We ran r2SCAN on Zn2Rh4Y2B (space group I4/mmm) and found that its mean atomic volume is 15.5 Å3/atom.
We ran r2SCAN+rVV10 on YLaC (space group P3m1) and found that its mean atomic volume is 25.3 Å3/atom.
We ran r2SCAN on YNi2Al9 (space group I41/amd) and found that its mean atomic volume is 15.7 Å3/atom.
We ran r2SCAN+rVV10 on AgYCs2At6 (space group Fm-3m) and found that its mean atomic volume is 46.4 Å3/atom.
We ran r2SCAN+rVV10 on Sn2Cs3Br4Cl3 (space group Immm) and found that its mean atomic volume is 38.2 Å3/atom.
When Zn2Pd4Sr3 (space group C2/m) is calculated with r2SCAN, the mean atomic volume is 23.0 Å3/atom.
When Pt12Mn3Si (space group P4/mmm) is calculated with r2SCAN, the mean atomic volume is 14.8 Å3/atom.
We ran r2SCAN+rVV10 on AgSe6Br2 (space group P-1) and found that its mean atomic volume is 26.7 Å3/atom.
When Pb2NaKBr6 (space group R3) is calculated with r2SCAN+rVV10, the mean atomic volume is 35.1 Å3/atom.
We ran r2SCAN on Au4Rb3Cs (space group R-3m) and found that its mean atomic volume is 35.6 Å3/atom.
When CoMoTa2 (space group Fm-3m) is calculated with r2SCAN, the mean atomic volume is 15.6 Å3/atom.
When Rb2CuBr4 (space group P4/mmm) is calculated with r2SCAN+rVV10, the mean atomic volume is 36.0 Å3/atom.
We ran r2SCAN on Rh2FeSe4 (space group Cm) and found that its mean atomic volume is 18.3 Å3/atom.
When GaAu4Sc5 (space group P4/mmm) is calculated with r2SCAN, the mean atomic volume is 19.3 Å3/atom.
We ran r2SCAN on Sc3SnS6 (space group R-3) and found that its mean atomic volume is 22.4 Å3/atom.
When Ba4SbP2 (space group I-42d) is calculated with r2SCAN+rVV10, the mean atomic volume is 35.5 Å3/atom.
We ran r2SCAN+rVV10 on (CH3NH3)2AgRuCl6 (space group P-1) and found that its mean atomic volume is 12.1 Å3/atom.
We ran r2SCAN+rVV10 on BiZnRb2H (space group P2_1/m) and found that its mean atomic volume is 32.6 Å3/atom.
We ran r2SCAN on IrNiSc2 (space group P4/mmm) and found that its mean atomic volume is 16.1 Å3/atom.
We ran r2SCAN+rVV10 on BiPb2Eu (space group P4/mmm) and found that its mean atomic volume is 29.9 Å3/atom.
We ran r2SCAN on Ru7Sc4Si6 (space group Im-3m) and found that its mean atomic volume is 15.0 Å3/atom.
We ran r2SCAN+rVV10 on Ag2Bi2Al2S3Cl8 (space group P-62c) and found that its mean atomic volume is 26.6 Å3/atom.
When TiAt2Br (space group Amm2) is calculated with r2SCAN+rVV10, the mean atomic volume is 35.6 Å3/atom.
When V4GaTe8 (space group F-43m) is calculated with r2SCAN+rVV10, the mean atomic volume is 26.2 Å3/atom.
When RbK2PtO2 (space group Pnnm) is calculated with r2SCAN, the mean atomic volume is 23.2 Å3/atom.
When Ga6Ti10N (space group P-31m) is calculated with r2SCAN, the mean atomic volume is 15.4 Å3/atom.
We ran r2SCAN on Au4La3Ge4 (space group C2/m) and found that its mean atomic volume is 22.7 Å3/atom.
When PtZr6C4 (space group Cmcm) is calculated with r2SCAN, the mean atomic volume is 15.2 Å3/atom.
We ran r2SCAN on SnZn8Au6 (space group R-3) and found that its mean atomic volume is 17.9 Å3/atom.
We ran r2SCAN+U+rVV10 on VScCl6 (space group C2/c) and found that its mean atomic volume is 24.3 Å3/atom.
When Y2MgZn4Al3 (space group P-4m2) is calculated with r2SCAN, the mean atomic volume is 18.9 Å3/atom.
When AgIn3Bi (space group P21/m) is calculated with r2SCAN+rVV10, the mean atomic volume is 25.4 Å3/atom.